Computed values

- TiN(111) + 1 ML O (next-layer N sites) + 1/3 ML H (on O), reaction O-H* + MoOCl4 → O-MoCl4(OH)*, 0.93 nm² cell: r²SCAN+rVV10 (remark: this method missed its lab check on barriers) transition-state energy relative to the separated reactants -1.66 eV
- Si(SiH3)2(OH)-SiH3 + H2O (aqueous Si–Si cleavage assisted by H2NCH2CH2NH2, Si cluster model), 3 further explicit waters, etchant at 1 mol/L, associative path: PBE0-D3(BJ)/SMD//B3LYP-D4 (remark: this method missed its lab check) free energy of the product complex with respect to the isolated reactants at 25 °C -67.4 kJ mol⁻¹
- a-Ga2O3, O atom (bonded to 3 Ga at 1.84 to 1.90 Å), defect-free, quenched sample 3: r2SCAN (remark: such values missed their lab check; a learned potential made the glass) C_Q(¹⁷O) 5.29 MHz, quadrupolar asymmetry parameter ηQ 0.54
- CoAl(110) slab with one B atom substituted at the Co site 2.1 Å below its Al/Co-terminated surface, B relaxes off the site: RPBE on rescaled rev-vdW-DF2 geometries (remark: the same calculation in rev-vdW-DF2 missed its lab check on pure metals; reference state: run without spin, though it may be magnetic) E_seg (vs. equivalent site 4.1 Å deep, negative when this site is preferred) -1.09 eV
- an intermediate of the gas-phase ligand exchange Cu(Me-amd) + AlH3 → CuH + AlH2(Me-amd), singlet, with both the old and the new bonds; Me-amd: N,N'-dimethylacetamidinate: ωB97X-D3(BJ) Al-N bond distance (bond that forms during the reaction) 1.94 Å, Mayer bond order of the Al–N bond formed in the reaction 0.68
- Ca-Ge co-doped wurtzite AlN with 4.17% Ca and 4.17% Ge on the cation sites, stress-free, one quasi-random Al44Ca2Ge2N48 cell: HSE06 (remark: the same calculation in r2SCAN+rVV10 missed its lab check) basal-plane high-frequency permittivity ε∞,11, 3 ∥ c 4.22, ε∞,∥ 4.39
- HNMe2 adsorbed on amorphous SiO2 with 4.1 OH per nm², coverage 0.69 per nm², intact: CCSD(T)-corrected RPA+rSE//r²SCAN+rVV10 (remark: this method missed its lab check; one small patch, and a learned potential made the glass; the surface is metastable, as it has a lower form; at best metastable, as a reacted form is lower in r2SCAN+rVV10) binding energy to the surface (negative if bound) -0.87 eV
- wurtzite ZnO alloyed with Mg at 58.3% of the cation sites, stress-free, one quasi-random Mg28Zn20O48 cell: LDA (remark: the same calculation in r2SCAN+rVV10 missed its lab check) basal-plane high-frequency permittivity ε∞,11, 3 ∥ c 3.54, ε∞,∥ 3.63